Relaxed structures from a DFT study of C on O's site next to S on O's site in Ga2O3 (C2/m); on the O site with 3 Ga at a mean 1.91 Å and the O site with 3 Ga at a mean 1.91 Å

They can include metastable forms, forms that only their symmetry keeps from distorting, and reference structures, such as a clean host or a free molecule. Many lattices were held, and may come from another functional. Learned potentials proposed many of the starting structures, and made any amorphous part.

A supercell with the defect (1 C, 68 Ga, 100 O and 1 S atoms, charge +1, net moment 1 μB), relaxed in HSE06:
170
Lattice="-3.3507 -4.5598 -11.2842 -1.3888 -12.1593 5.641 -10.8679 6.0797 -5.6454" pbc="T T T"
Ga -13.542 -1.496 -15.251
Ga -13.532 1.541 -15.261
O -13.061 -4.551 -13.502
O -13.081 -1.507 -13.482
O -13.047 1.54 -13.495
Ga -10.18 -3.041 -12.954
Ga -10.179 -0.014 -12.946
O -9.199 -4.563 -12.703
O -9.192 -1.529 -12.656
Ga -13.415 -6.072 -12.339
Ga -13.366 -3.045 -12.33
Ga -13.349 0.031 -12.322
O -11.523 -6.075 -11.666
O -5.378 -4.522 -11.707
O -11.514 -3.03 -11.651
O -11.507 -0.01 -11.638
O -7.462 -6.035 -11.082
O -13.574 -7.594 -10.933
O -13.563 -4.566 -10.922
O -7.441 -3.028 -10.94
O -13.576 -1.526 -10.91
Ga -5.538 -5.915 -10.371
Ga -11.702 -7.617 -10.254
Ga -5.549 -2.956 -10.252
Ga -11.703 -10.653 -10.227
Ga -11.695 -4.569 -10.242
Ga -11.669 -1.533 -10.236
Ga -11.672 1.526 -10.229
O -9.8 -7.64 -10.02
O -9.789 -4.543 -9.963
O -3.684 -6.062 -9.871
O -9.76 -1.531 -9.898
O -9.772 1.515 -9.894
Ga -8.833 -6.079 -9.79
Ga -8.812 -9.142 -9.615
Ga -8.764 -3.053 -9.625
Ga -8.78 -0.005 -9.622
O -12.051 -12.168 -9.067
O -12.026 -9.13 -9.081
O -12.012 -6.093 -9.091
O -5.867 -4.454 -9.116
O -12.021 -3.054 -9.075
O -5.906 -1.472 -9.077
O -12.022 -0.013 -9.089
O -12.008 3.042 -9.07
S -6.476 -7.288 -8.704
C -7.924 -6.499 -8.132
O -8.319 -12.193 -7.848
O -8.383 -9.235 -7.835
O -8.32 -3.072 -7.841
O -8.343 0.004 -7.843
Ga -5.435 -13.667 -7.305
Ga -5.464 -10.623 -7.314
Ga -11.559 -9.137 -7.309
Ga -11.56 -6.109 -7.32
Ga -5.429 -4.537 -7.336
Ga -11.537 -3.081 -7.311
Ga -5.433 -1.506 -7.309
Ga -11.539 -0.036 -7.335
Ga -11.569 3.032 -7.298
O -10.506 -4.611 -7.075
O -4.458 -12.139 -7.034
O -10.594 -10.662 -6.993
O -4.408 -9.147 -6.97
O -10.563 -7.615 -7.033
O -4.442 -3.022 -7.021
O -10.564 -1.553 -7.016
O -10.608 1.503 -6.976
O -10.601 4.557 -6.987
O -4.381 -6.002 -6.913
Ga -5.274 -7.576 -6.85
Ga -8.673 -13.697 -6.696
Ga -8.68 -10.693 -6.67
Ga -8.662 -7.671 -6.655
Ga -2.527 -3.025 -6.693
Ga -8.657 -1.513 -6.7
Ga -8.683 1.52 -6.678
Ga -8.657 -4.5 -6.574
O -6.774 -13.667 -6.01
O -6.777 -10.637 -5.992
O -12.893 -9.115 -6.005
O -12.888 -6.076 -6.023
O -6.774 -4.582 -6.03
O -12.879 -3.063 -6.013
O -6.784 -1.519 -6.015
O -6.794 1.521 -5.998
O -6.743 -7.631 -5.773
O -8.832 -12.157 -5.277
O -8.837 -9.116 -5.254
O -8.83 -6.058 -5.3
O -2.675 -4.539 -5.262
O -8.828 -3.03 -5.264
O -2.688 -1.515 -5.299
O -8.858 0.013 -5.275
O -8.865 3.035 -5.265
Ga -6.932 -12.129 -4.599
Ga -13.062 -7.606 -4.609
Ga -6.922 -3.03 -4.591
Ga -6.957 0.008 -4.596
Ga -6.965 3.038 -4.581
Ga -6.964 -9.116 -4.495
Ga -6.957 -6.102 -4.507
O -5.024 -15.174 -4.286
O -5.025 -12.147 -4.272
O -11.153 -7.594 -4.28
O -11.141 -4.546 -4.305
O -5.024 -3.051 -4.292
O -11.167 -1.502 -4.28
O -5.04 -0.003 -4.287
O -5.024 -9.109 -4.231
O -5.023 -6.097 -4.226
O -11.239 1.56 -4.211
Ga -4.034 -13.664 -3.983
Ga -4.034 -10.633 -3.98
Ga -10.184 -9.118 -3.966
Ga -10.175 -6.073 -3.988
Ga -4.029 -4.567 -3.987
Ga -10.181 -3.019 -3.97
Ga -4.042 -1.521 -4.027
Ga -10.198 0.028 -3.979
Ga -4.007 -7.607 -3.928
O -7.296 -1.519 -3.458
O -7.296 -10.64 -3.406
O -7.289 -4.552 -3.438
O -7.306 1.52 -3.436
O -7.355 -7.595 -3.338
O -3.541 -1.527 -2.272
O -3.568 -13.672 -2.215
O -3.571 -10.638 -2.208
O -9.751 -9.123 -2.188
O -3.566 -7.608 -2.17
O -9.744 -6.082 -2.21
O -3.577 -4.561 -2.204
O -9.715 -3.03 -2.208
O -3.584 1.522 -2.235
Ga -6.84 -4.555 -1.655
Ga -6.849 -1.517 -1.686
Ga -6.826 -10.64 -1.633
Ga -6.837 -7.605 -1.594
O -5.829 -12.154 -1.367
O -5.834 -9.121 -1.353
O -5.85 -6.075 -1.366
O -11.961 -4.546 -1.391
O -5.843 -3.034 -1.424
Ga -3.913 -12.158 -1.061
Ga -3.958 -6.091 -1.058
Ga -10.061 -4.559 -1.055
Ga -3.94 -3.019 -1.101
Ga -3.937 0.005 -1.129
Ga -3.92 -9.137 -1.036
Ga -10.072 -7.598 -1.042
O -2.031 -6.121 -0.404
O -8.19 -4.579 -0.379
O -8.196 -7.611 -0.335
O -2.039 -3.051 -0.308
O -4.085 -10.641 0.356
O -4.087 -7.61 0.374
O -10.241 -6.085 0.363
O -4.097 -4.578 0.356
Ga -2.195 -4.691 0.875
Ga -2.19 -10.647 1.031
Ga -2.208 -7.638 1.053
O -6.436 -9.124 1.367
O -6.436 -6.107 1.356
Ga -5.441 -10.64 1.635
Ga -5.437 -7.614 1.669
O -2.523 -12.16 2.18
O -2.536 -9.135 2.204
O -2.538 -6.07 2.182
Ga -2.059 -12.148 3.941
